Simulation summary

r²SCAN gives CuAgIn2 [Amm2] a small-sphere absorption in water over the 400–700 nm range of 9.9 μm²/μm³ and a small-sphere absorption in water over the 700–1350 nm range of 2.3 μm²/μm³.